Calculated properties

isolated neutral S–Ir atom pair, ΔE = E_pair − ΣE_atom, lowest electronic state identified | scalar-relativistic CCSD(T) (remark: not checked against measurements; lacks spin-orbit coupling, which matters here) | interaction energy (1 Å apart): 125.2 eV | interaction energy (1.1 Å apart): 76.23 eV | interaction energy (1.2 Å apart): 45.40 eV | interaction energy (1.3 Å apart): 26.08 eV | interaction energy (1.4 Å apart): 13.87 eV | interaction energy (1.5 Å apart): 6.164 eV
an isolated pair of neutral Nb and Pd atoms, lowest electronic state found, relative to the separate atoms | scalar-relativistic ωB97M-V (remark: not checked against measurements) | interaction energy (0.3 Å apart): 11100.7 eV | interaction energy (0.35 Å apart): 7611.2 eV | interaction energy (0.4 Å apart): 5305.8 eV | interaction energy (0.45 Å apart): 3739.7 eV | interaction energy (0.5 Å apart): 2724.1 eV | interaction energy (0.6 Å apart): 1553.6 eV
isolated neutral He–Mg atom pair, ΔE = E_pair − ΣE_atom, lowest electronic state identified | scalar-relativistic Hartree-Fock (remark: not checked against measurements) | interaction energy (3.25 Å apart): 0.067 eV
isolated neutral K–Hg atom pair, ΔE = E_pair − ΣE_atom, lowest electronic state identified | scalar-relativistic ωB97M-V (remark: not checked against measurements) | interaction energy (1.3 Å apart): 52.27 eV | interaction energy (1.4 Å apart): 36.36 eV | interaction energy (1.5 Å apart): 25.64 eV | interaction energy (1.6 Å apart): 18.34 eV | interaction energy (1.8 Å apart): 9.762 eV | interaction energy (2 Å apart): 5.419 eV
isolated neutral Sn–Re atom pair, ΔE = E_pair − ΣE_atom, lowest electronic state identified | scalar-relativistic MP2 (remark: not checked against measurements) | interaction energy (1 Å apart): 291.1 eV
homonuclear pair of neutral tantalum atoms in isolation, ΔE = E_pair − ΣE_atom, lowest electronic state identified | scalar-relativistic Hartree-Fock (remark: not checked against measurements; lacks spin-orbit coupling, which matters here) | interaction energy (1.8 Å apart): 5.040 eV | interaction energy (2 Å apart): 1.995 eV
isolated neutral Sc–Se atom pair, ΔE = E_pair − ΣE_atom, lowest electronic state identified | scalar-relativistic PBE0 (remark: not checked against measurements) | interaction energy (2 Å apart): -3.457 eV
an isolated pair of neutral Fe and Cu atoms, lowest electronic state found, relative to the separate atoms | scalar-relativistic r2SCAN (remark: not checked against measurements) | interaction energy (0.6 Å apart): 615.4 eV | interaction energy (0.7 Å apart): 346.3 eV | interaction energy (0.8 Å apart): 206.0 eV | interaction energy (0.9 Å apart): 125.3 eV | interaction energy (1 Å apart): 76.07 eV | interaction energy (1.1 Å apart): 46.31 eV